Simulation summary

Crystal & Symmetry & System & Theory & Electronic permittivity, as AMSET was given it \\
\hline
rhombohedral Cd1 Ga1 S1 Sb1 & R3m & temperature: 300, bands: hse06, carriers: electrons, doping: 18 & perturbation theory (r²SCAN) & 9.3 \\
monoclinic Cd2 Se3 Zn1 & Cc & - & perturbation theory (r²SCAN) & 6.5 \\
La3Cu3Bi4 & I-43d & - & perturbation theory (r²SCAN) & 25.4 \\
orthorhombic Ga2 Ge1 Na2 S6 & Fdd2 & - & perturbation theory (r²SCAN) & 4.3 \\
MgP2 & I4122 & - & perturbation theory (r²SCAN) & 7.7 \\
rhombohedral K1 La1 Te2 & R$\bar{3}$m & - & perturbation theory (r²SCAN) & 5.7 \\
CdSiN2 & Pna21 & - & perturbation theory (r²SCAN) & 5.3 \\
Ca3SbN & Pm-3m & - & perturbation theory (r²SCAN) & 8.7 \\
orthorhombic As1 Na1 & P2$_{1}$2$_{1}$2$_{1}$ & - & perturbation theory (r²SCAN) & 8.4 \\
CsAl(SeO4)2 & P-3 & - & perturbation theory (r²SCAN) & 2.6 \\
monoclinic Ag2 Hg1 S2 Se2 Si1 & C2 & - & perturbation theory (r²SCAN) & 7.7 \\
tetragonal Al1 In1 Li2 Te4 & I$\bar{4}$ & - & perturbation theory (r²SCAN) & 6.1 \\